Simulation summary

At the r²SCAN level, monoclinic CsSi8H (P2/m) shows a bulk elastic modulus of 51 GPa. According to r²SCAN+rVV10, CsCl-type LaIn (Pm-3m) has a bulk elastic modulus of 54 GPa. According to r²SCAN, tetragonal MnOs2Al3Ge2 (P4/mmm) has a bulk elastic modulus of 156 GPa. According to r²SCAN+U, rhombohedral TiVO3 (R32) has a bulk elastic modulus of 207 GPa. At the r²SCAN level, orthorhombic Ca6FeN5 (Pbcm) shows a bulk elastic modulus of 83 GPa. According to r²SCAN, cubic Zr3Zn2AlN (Fd-3m) has a bulk elastic modulus of 141 GPa. According to r²SCAN+rVV10, Tl2PdAs4Se6S2 (P-1) has a bulk elastic modulus of 24 GPa. At the r²SCAN level, trigonal KSrAg2Sb2 (P-3m1) shows a bulk elastic modulus of 34 GPa. According to r²SCAN, hexagonal SnTaS2 (P63/mmc) has a bulk elastic modulus of 79 GPa. At the r²SCAN+rVV10 level, PbPtSe (Pca21) shows a bulk elastic modulus of 110 GPa. According to r²SCAN, rhombohedral KAl2SnBi3 (R3m) has a bulk elastic modulus of 29 GPa. According to r²SCAN, rhombohedral CaHf6TiCo6PtSb7As (R3m) has a bulk elastic modulus of 120 GPa.